Computed values

* wolframite-type MnReO₄ [P2/c]: HSE06 calculated band gap 0.68 eV
* K1 Ni1 O2 [Pna2₁]: r2SCAN+U density 3.57 g/cm³
* I8 Pt1 Te1 [C2]: optB86b-vdW density 5.93 g/cm³
* RbGdTe4 [P4/nbm]: r2SCAN largest atomic moment 7.07 μB, magnetisation 0.00 T, lead of parallel spins over the best other order -3 meV per magnetic atom
* Li4 Pb1 Sb2 [R3̄m]: r2SCAN volume 22.7 Å³ per atom
* MoSi2-type Zr₂Pd: r2SCAN formation energy -0.49 eV per atom
* KTlO2 [R-3m]: HSE06 calculated least direct gap 2.20 eV
* HfTiO4 [Pnc2], no spin: HSE06 calculated least direct gap 4.91 eV, density 7.15 g/cm³; vs expt.: HfTiO4 (Pbcn): density 7.21 g/cm³